Computed values

Task: estimate the r²SCAN+rVV10 result for the chalcopyrite CuInTe2(101) surface (outermost layer Cu, subsurface Te, from the bulk band edges).
Answer: electron affinity 4.35 eV

Task: estimate the r²SCAN+U result for the Sc2V3O8(001) surface (#2) (outermost layer Sc, subsurface 2 O).
Answer: outer atoms move out from slab middle (Sc) -0.49 Å

Q: What does r²SCAN+rVV10 give for a random solid solution of Al0.733V0.267Sb (#216)?
A: The volume is 29.4 Å³/atom.

Q: What does r²SCAN with HSE06 band edges give for aragonite CaCO3 (Pnma) (remark: only lower bounds)?
A: The p type limit above valence band is 0.54 eV and the n type limit below conduction band is 1.27 eV.

Task: estimate the HSE06 result for a N_O center in La3YO6 (#206) (remark: further charges may be stable).
Answer: emission width at 300 K (electron capture at charge 0) 0.59 eV

Task: estimate the r2SCAN result for the Be(0001) surface (#194) (outermost layer Be, subsurface Be).
Answer: outer atoms move out from slab middle (Be) 0.08 Å

Q: What does r2SCAN give for the WN2(311) surface (#227) (outermost layer a half layer of N, subsurface W)?
A: The outer atoms move out from slab middle (N) is -3.33 Å.

Task: estimate the r²SCAN+U result for the Rb2Nb6VCl18(01-12) surface (#148) (outermost layer Rb, subsurface Cl, from the bulk band edges).
Answer: electron affinity 3.29 eV

Task: estimate the DD-RSH-CAM result for O vacancy in ceria (CeO2) (Fm-3m) (remark: further charges may be stable).
Answer: transition level above valence band (+2/+1) 3.35 eV and transition level below conduction band (+2/+1) 1.59 eV

Q: What does r²SCAN+U give for a neutral Va_O center in Co2V2O7 (#14) (4e site (0.32, 0.63, 0.65), under O-rich conditions)?
A: The change of net moment is 2 μB.

Q: What does HSE06 give for interstitial H in DyOF (R-3m) (remark: 4f levels left out)?
A: The transition level above valence band (+1/-1) is 3.90 eV and the transition level below conduction band (+1/-1) is 2.76 eV.

Task: estimate the r²SCAN+U result for the (100) surface of Co4B6O13 (I-43m) (ending in half a plane of B over 2 Co, from the bulk band edges).
Answer: electron affinity 3.82 eV

Task: estimate the r²SCAN+U result for the Gd2NiO4(101) surface (#139) (outermost layer O, subsurface Gd, from the bulk band edges).
Answer: electron affinity 2.11 eV

Q: What does r2SCAN give for β′-Gd2Mo3O12?
A: The nearest neighbours (Mo–O) is 1.75 Å and the nearest neighbours (Gd–O) is 2.26 Å.

Q: What does r²SCAN+rVV10 with HSE06 band edges give for a Vac_Ge center in GeSb2Te4 (#160) (defect formation energy minimized over growth conditions) (remark: further charges may be stable)?
A: The formation energy with Fermi level in mid gap is 0.07 eV.

Q: What does r2SCAN give for the LaNb7O19(10-10) surface (#150) (outermost layer 2 O, subsurface O and 3 O, from the bulk band edges)?
A: The electron affinity is 4.04 eV.

Task: estimate the r²SCAN+rVV10 with HSE06 band edges result for an Ag_As center in K2AgAs3Se6 (#14) (Wyckoff 4e, x = 0.28, y = 0.09, z = 0.66).
Answer: emission width at 300 K (hole capture at charge -2) 0.24 eV

Task: estimate the r²SCAN+rVV10 with HSE06 band edges result for a Vac_Be center in Cd4BeSe5 (#82) (remark: further charges may be stable).
Answer: transition level above valence band (+2/0) 0.29 eV, transition level below conduction band (+2/0) 1.68 eV, transition level above valence band (-1/-2) 0.94 eV and transition level below conduction band (-1/-2) 1.03 eV

Q: What does r²SCAN+rVV10 with HSE06 band edges give for a F_S center in Rb6InP3S14 (#15) (Wyckoff position 8f (0.07, 0.05, 0.35))?
A: The transition level above valence band (+1/-1) is 1.97 eV and the transition level below conduction band (+1/-1) is 1.09 eV.

Task: estimate the r²SCAN+rVV10 result for the C26H24MnN6O2S2(001) surface (#2) (outermost layer a half layer of Mn, subsurface H, CN, N, C, C2H and HN).
Answer: empty surface states below conduction bottom 0.21 eV and tensile surface stress averaged over directions -0.1 N/m

Task: estimate the r²SCAN+U result for the MgMn(CO3)2(01-12) surface (#148) (outermost layer a half layer of C2O2, subsurface 2 O).
Answer: surface energy 0.81 J/m2

Q: What does r²SCAN+rVV10 give for La4C2Se (#166)?
A: The calculated layer band gap is 0.00 eV.

Task: estimate the r²SCAN+rVV10 result for the K2S3(110) surface (#36) (outermost layer K, subsurface S and S, from the bulk band edges).
Answer: electron affinity 2.46 eV

Task: estimate the HSE06 on a learned potential's paths result for Ba migration by the vacancy mechanism in BaSi7P10 (P1) (charge: 2, path: the easiest).
Answer: migration barrier 4.52 eV